Task: estimate the hybrid DFT (HSE06) result for Cu_Si in zincblende Si0.5Ge0.5 (an ordered alloy, charge 0, spin 1/2, about Cs symmetry, nucleus: Ge with 1 Cu at 2.33 Å and 3 Si at 2.38 to 2.41 Å, 3.85 Å from the atom with the most spin) (remark: not the lowest state that a search found; not HSE06's ground state; probably depends on the cell's size; a mean over unlike nuclei or directions; sensitive to the k-mesh; rough, as it's sensitive to the k-mesh; the isotropic part lacks core polarization).
Answer: a_iso(⁷³Ge) -28.1 MHz and ⁷³Ge dipolar hyperfine constant T (A∥ = a_iso + 2T) -4.89 MHz

Task: estimate the r2SCAN+rVV10 result for a free-standing (110) film of 6 cation layers cut from tetragonal (P42/nmc) Hf0.5Zr0.5O2 (indexed on a 3.6 × 3.6 × 5.2 Å cell, Hf and Zr in alternate planes, with 2 HCl taken up on each face per 26 Å² cell) (remark: not checked against measurements; it may have no barrier to the lower form; only metastable).
Answer: in-plane surface stress τ in the direction of the 5.06 Å cell vector (positive in tension) -2.74 N/m, in-plane surface stress normal to the 5.06 Å lattice vector (positive = tensile) -0.38 N/m and absolute value of the shear surface stress τxy with x parallel to the 5.06 Å lattice vector 0.03 N/m

Task: estimate the DFT (PBEsol) result for rutile-type TiO2 with 1 substitutional Al on the Ti sublattice and 1 interstitial H per 8-formula-unit cell (lowest-energy configuration found, (101) film coherently strained to SnO2, space group P1, ideal rutile axes) (remark: not checked against measurements; for one orientation of the dopants).
Answer: a 4.845 Å, cell length b 4.706 Å, c 2.907 Å, Vf.u. 33.07 Å³ and largest departure of a unit-cell angle from 90° 3.5 °

Task: estimate the HSE06//r2SCAN+rVV10 result for the reaction O(surface) + Cl2(g) → 2 Cl(surface) + 1/2 O2(g) on initially bare amorphous HfO2, after replacing 7.5 O per nm² by 2 Cl each (1.20 nm² cell) (remark: not checked against measurements; a rebuilt layer, which a real surface needn't reach; one patch of a glass that a learned potential made; the slab may be too thin).
Answer: avg. reaction energy, zero to current coverage -0.19 eV

Task: estimate the DD-r2SCAN result for Si_Zr in monoclinic ZrO2 (P21/c) (ground-state structure at each charge state q) (remark: not checked against measurements).
Answer: lowest principal elastic dipole moment at charge 0 (positive sign: defect expands the lattice) -5.7 eV, intermediate principal elastic dipole component, charge 0 (sign convention: positive = expansive) 0.5 eV and elastic dipole tensor, max. principal value (q = 0, > 0 for expansion) 10.5 eV

Q: What does DFT-LDA give for oxygen-deficient ferroelectric o-phase HfO2 (Pca2_1), uncompensated, O-site vacancy fraction 1.56% ((111) film at 0% biaxial strain, Hf32O63 cell, uniform polarization reversal with oxygen crossing the cation planes, through Pbcm) (remark: the same calculation in r2SCAN+rVV10 missed its lab check; real films switch at far lower fields)?
A: The Ec,int from the path's maximum slope, forward direction is 19.5 MV/cm and the intrinsic Ec from the steepest slope of the path (backward) is 20.2 MV/cm.

Q: What does RPBE give for interstitial O at the coincidence interface of tetragonal WSi2(110) with N-terminated TiN(111) (one solute atom per 0.71 nm², matched at 4:9 surface cells, rotated by 0.2°, TiN strained by 1.2% and 0.4%) (remark: not checked against measurements; an idealized interface, with no sites tried inside the TiN)?
A: The E_seg,min (bulk interstitial reference in WSi2, negative = bound) is -3.87 eV.

Q: What does r2SCAN+rVV10 give for a Cl atom (bonded to Al) of intact adsorbed AlCl3 on bare Rh(111) (coverage 1.01 per nm²) (remark: at best metastable, as a reacted form is lower)?
A: The bonded Cl–Al distance is 2.11 Å and the height z (z = 0 at the top heavy atom of the adsorbate-free surface) is 3.7 Å.